When Ti2HgCaO6 in P4_2/nmc, no. 137 is calculated with G0W0 from r2SCAN, the calculated direct–fundamental quasiparticle gap difference (G₀W₀, electron–hole interaction neglected) is 0.00 eV.
When AlNaK2H2F4 in I4/mmm, no. 139 is calculated with G0W0 from r2SCAN, the calculated direct–fundamental quasiparticle gap difference (G₀W₀, electron–hole interaction neglected) is 0.19 eV.
We ran G0W0 from r2SCAN on ZrYBaN3 in C2/c, no. 15 and found that its calculated direct–fundamental quasiparticle gap difference (G₀W₀, electron–hole interaction neglected) is 0.05 eV.
We ran G0W0 from r2SCAN on ZnBeTe2 in I-42d and found that its calculated direct–fundamental quasiparticle gap difference (G₀W₀, electron–hole interaction neglected) is 0.04 eV.
We ran G0W0 from r2SCAN on WTa2ZrTl2O11 in P-1, no. 2 and found that its calculated direct–fundamental quasiparticle gap difference (G₀W₀, electron–hole interaction neglected) is 0.09 eV.
We ran G0W0 from r2SCAN on BaIn4Se7 in Pc and found that its calculated direct–fundamental quasiparticle gap difference (G₀W₀, electron–hole interaction neglected) is 0.00 eV.